Computed values

## Ru(Me-amd)(CO)2 adsorbed on Ru(10-11), Me-amd: N,N'-dimethylacetamidinate
rev-vdW-DF2 results
Ru-C bond length within the adsorbate: 2.06 Å
C-O bond length within the adsorbate: 1.19 Å